Within r²SCAN-D4//ωB97X-D3(BJ), the gas-phase abstraction Si(CH3)3(N(CH3)2) + NH2 → Si(CH3)3(N(CH2)(CH3)) + NH3 is found to have an enthalpy of reaction at 298 K of -69.5 kJ mol⁻¹.

the exchange reaction ZrF₄(g) + SiH(CH₃)₃(g) → ZrHF₃(g) + SiF(CH₃)₃(g) was studied in PW6B95-D3(BJ)//ωB97X-D3(BJ) (remark: not checked against measurements), where its enthalpy of reaction at 298 K equals 66.1 kJ mol⁻¹.

Within PBE0-D3(BJ)//ωB97X-D3(BJ), the gas-phase ligand exchange InH2F + AlH3 → InH3 + AlH2F (remark: not checked against measurements) is found to have an enthalpy of reaction at 298 K of -108.9 kJ mol⁻¹.

GeH₄ + PH₃ → GeH₃PH₂ + H₂ (gas-phase protonolysis) was studied in PW6B95-D3(BJ)//ωB97X-D3(BJ), where its enthalpy of reaction at 298 K equals -9.2 kJ mol⁻¹.

Within r²SCAN-D4//ωB97X-D3(BJ), Ti(CH₃)Cl₃ + H₂O₂ → Ti(CH₃)(OOH)Cl₂ + HCl (gas-phase protonolysis) (remark: the same calculation in ωB97M-V missed its lab check on transition metals' reaction enthalpies) is found to have an enthalpy of reaction at 298 K of -8.3 kJ mol⁻¹.

the gas-phase reaction Hf(CH3)2Cp2 + Si(OH)3(Si(OH)3) → Hf(Si(OH)3)(CH3)Cp2 + Si(OH)3(CH3) (second reactant: a molecular model of an oxygen vacancy, which is an Si-Si bond; surface modeled: silica) was studied in ωB97M-V//ωB97X-D3(BJ) (remark: not checked against measurements), where its enthalpy of reaction at 298 K equals -48.8 kJ mol⁻¹, its reaction Gibbs energy Δ_rG at 100 °C and 1 bar equals -54.4 kJ mol⁻¹, its reaction Gibbs energy Δ_rG at 200 °C and 1 bar equals -55.4 kJ mol⁻¹, its reaction Gibbs energy Δ_rG at 300 °C and 1 bar equals -56.1 kJ mol⁻¹ and its reaction Gibbs energy Δ_rG at 400 °C and 1 bar equals -56.8 kJ mol⁻¹.

ScBr₃ + CH₃SH → Sc(CH₃S)Br₂ + HBr (gas-phase protonolysis) was studied in PBE0-D3(BJ)//ωB97X-D3(BJ) (remark: the same calculation in ωB97M-V missed its lab check on transition metals' reaction enthalpies), where its enthalpy of reaction at 298 K equals 71.5 kJ mol⁻¹.

Within r²SCAN-D4//ωB97X-D3(BJ), the gas-phase ligand exchange MoI4 + SiH2Cl2 → MoHI3 + SiHCl2I (remark: not checked against measurements) is found to have an enthalpy of reaction at 298 K of 57.1 kJ mol⁻¹.

Within r²SCAN-D4//ωB97X-D3(BJ), the exchange reaction BCl(CH₃)₂(g) + Al(CH₃)₃(g) → B(CH₃)₃(g) + Al(CH₃)₂Cl(g) (remark: not checked against measurements) is found to have an enthalpy of reaction at 298 K of -77.1 kJ mol⁻¹.

MoO₂F₂ + H₂O₂ → MoO₂(OOH)F + HF (gas-phase protonolysis) was studied in ωB97M-V//ωB97X-D3(BJ) (remark: this method missed its lab check on transition metals' reaction enthalpies), where its enthalpy of reaction at 298 K equals 13.1 kJ mol⁻¹, its reaction Gibbs energy Δ_rG at 100 °C and 1 bar equals 19.7 kJ mol⁻¹, its reaction Gibbs energy Δ_rG at 200 °C and 1 bar equals 21.2 kJ mol⁻¹, its reaction Gibbs energy Δ_rG at 300 °C and 1 bar equals 22.7 kJ mol⁻¹ and its reaction Gibbs energy Δ_rG at 400 °C and 1 bar equals 23.9 kJ mol⁻¹.

the gas-phase protolysis Co(acac)2 + HN(CH3)2 → Co(N(CH3)2)(acac) + Hacac (Hacac: acetylacetone (enol), acac: acetylacetonate) was studied in ωB97M-V//ωB97X-D3(BJ) (remark: this method missed its lab check on transition metals' reaction enthalpies), where its enthalpy of reaction at 298 K equals 157.2 kJ mol⁻¹, its reaction Gibbs energy Δ_rG at 100 °C and 1 bar equals 144.6 kJ mol⁻¹, its reaction Gibbs energy Δ_rG at 200 °C and 1 bar equals 141.4 kJ mol⁻¹, its reaction Gibbs energy Δ_rG at 300 °C and 1 bar equals 138.1 kJ mol⁻¹ and its reaction Gibbs energy Δ_rG at 400 °C and 1 bar equals 134.9 kJ mol⁻¹.

the gas-phase ligand exchange TiCpCl3 + AlCl3 → TiCl4 + AlCpCl2 was studied in PBE0-D3(BJ)//ωB97X-D3(BJ) (remark: not checked against measurements), where its enthalpy of reaction at 298 K equals 76.2 kJ mol⁻¹.

Within CCSD(T)//ωB97X-D3(BJ), WOClI₃ + HI → WOI₄ + HCl (gas-phase protonolysis) (remark: the same calculation in ωB97M-V missed its lab check on transition metals' reaction enthalpies) is found to have an enthalpy of reaction at 298 K of -0.4 kJ mol⁻¹.

Within PW6B95-D3(BJ)//ωB97X-D3(BJ), the gas-phase ligand exchange SiH2I2 + Al(N(CH3)2)3 → SiH2IN(CH3)2 + Al(N(CH3)2)2I (remark: not checked against measurements) is found to have an enthalpy of reaction at 298 K of -61.9 kJ mol⁻¹.

Within PW6B95-D3(BJ)//ωB97X-D3(BJ), the gas-phase protolysis MoO2Br2 + PH3 → MoO2(PH2)Br + HBr (remark: the same calculation in ωB97M-V missed its lab check on transition metals' reaction enthalpies) is found to have an enthalpy of reaction at 298 K of 83.9 kJ mol⁻¹.

Within ωB97M-V//ωB97X-D3(BJ), the gas-phase ligand exchange MoCl5 + Al(C2H5)3 → Mo(C2H5)Cl4 + Al(C2H5)2Cl (remark: not checked against measurements) is found to have an enthalpy of reaction at 298 K of -123.6 kJ mol⁻¹, a reaction Gibbs energy Δ_rG at 100 °C and 1 bar of -122.1 kJ mol⁻¹, a reaction Gibbs energy Δ_rG at 200 °C and 1 bar of -122.2 kJ mol⁻¹, a reaction Gibbs energy Δ_rG at 300 °C and 1 bar of -122.3 kJ mol⁻¹ and a reaction Gibbs energy Δ_rG at 400 °C and 1 bar of -122.6 kJ mol⁻¹.